Computed values

formula & space group & system & method & remark & mean ε$_{trans}$ [%] \\
\hline
ZnS & P3m1 & ε_[0001] = -3.6%, uniaxial & GGA-PBEsol & - & 0.951 \\
Y$_2$InN$_3$ & P$\bar{3}$m1 & ε_[0001] = -1%, uniaxial & DFT-LDA & - & 0.229 \\
Li$_2$CdSiS$_4$ & I$\bar{4}$ & ε_[001] = -3%, uniaxial & GGA-PBE & - & 1.267 \\
B2NP & P3m1 & -1% uniaxial strain along [1-100] & GGA-PBEsol & - & 0.133 \\
AuCuSn$_8$ & C222 & ε_[010] = +1%, uniaxial & GGA-PBE & doubtful: the k-mesh, or the interpolation on it, may be too coarse & -0.451 \\
ordered Mg$_{0.75}$Cd$_{0.125}$Zn$_{0.125}$O & P4/mmm & ε_[001] = -1%, uniaxial & GGA-PBEsol & - & 0.292 \\
hexagonal diamond Si & - & ε_[1$\bar{1}$00] = +2.4%, uniaxial & GGA-PBEsol & - & -0.457 \\
Cu$_2$Sb & P4/nmm & ε_[110] = -1%, uniaxial & r²SCAN & - & 0.353 \\
CuIn3As2Se2 & P-4m2 & -3% uniaxial strain along [110] & GGA-PBEsol & doubtful & 1.221 \\
LaBiAl$_2$O$_6$ & I$\bar{4}$2m & ε_[001] = -0.5%, uniaxial & r²SCAN & - & 0.159 \\
InAl$_2$P$_3$ & P3m1 & ε_[1$\bar{1}$00] = +1%, uniaxial & GGA-PBE & - & -0.250 \\
ordered Mg$_{0.375}$Zn$_{0.625}$O & P3m1 & ε_[1$\bar{1}$00] = +2%, uniaxial & GGA-PBEsol & - & -0.743 \\
HfSnPtSe$_6$ & P3m1 & ε_[1$\bar{1}$00] = +1%, uniaxial & PBE+D3(BJ) & - & -0.331 \\
Ta3AlC2 & P63/mmc & +1.5% uniaxial strain along [0001] & DFT-LDA & - & -0.339 \\
Ga4SeS3 & P3m1 & +2.4% uniaxial strain along [1-100] & PBE+D3(BJ) & - & -0.537 \\
alpha-AlAsO$_4$ & - & ε_[0001] = +1.6%, uniaxial & GGA-PBE & - & -0.394 \\
TaWSe$_4$ & P$\bar{3}$m1 & ε_[1$\bar{1}$00] = -0.8%, uniaxial & PBE+D3(BJ) & - & 0.141 \\
LiBaGaP2 & I-4m2 & -1% uniaxial strain along [001] & GGA-PBEsol & - & 0.231 \\
chalcopyrite MgSiN2 & I-42d & +1% uniaxial strain along [001] & GGA-PBEsol & - & -0.381 \\
wurtzite Si$_{0.5}$Ge$_{0.5}$ & - & ε_[1$\bar{1}$00] = -2.25%, uniaxial & GGA-PBEsol & - & 0.436 \\
Ta$_4$WN$_5$ & P$\bar{6}$m2 & ε_[0001] = -2%, uniaxial & r²SCAN & - & 0.459 \\
ordered Ta$_{0.25}$Nb$_{0.75}$N & P$\bar{6}$m2 & ε_[0001] = +0.75%, uniaxial & GGA-PBEsol & - & -0.134 \\
ordered Hf$_{0.6}$Ti$_{0.4}$N & R$\bar{3}$m & ε_[0001] = +2%, uniaxial & GGA-PBEsol & - & -0.564 \\
ordered ZnS$_{0.6}$Se$_{0.4}$ & R3m & ε_[1$\bar{1}$00] = +2.4%, uniaxial & DFT-LDA & - & -0.703 \\
GaAlO3 & R3c & -3% uniaxial strain along [0001] & GGA-PBEsol & - & 0.654 \\
C36 TiCo2 & P63/mmc & -2% uniaxial strain along [0001] & GGA-PBEsol & - & 0.566 \\
Cs$_2$RbI$_3$ & I4/mmm & ε_[001] = +3%, uniaxial & GGA-PBEsol & - & -0.271 \\
ordered NaMg$_{0.5}$Cd$_{0.5}$ & P6$_3$/mmc & ε_[1$\bar{1}$00] = +3%, uniaxial & DFT-LDA & - & -1.069 \\
ordered MoS$_{1.5}$Se$_{0.5}$ & P3m1 & ε_[1$\bar{1}$00] = -1%, uniaxial & PBE+D3(BJ) & - & 0.184 \\
CoIrNi2Si8 & R-3m & +1% uniaxial strain along [0001] & GGA-PBEsol & - & -0.299 \\
AgScSe$_2$ & I4$_1$/amd & ε_[110] = -2%, uniaxial & GGA-PBE & - & 1.042 \\
MgScAlO$_4$ & R3m & ε_[11$\bar{2}$0] = -1.6%, uniaxial & GGA-PBEsol & - & 0.507 \\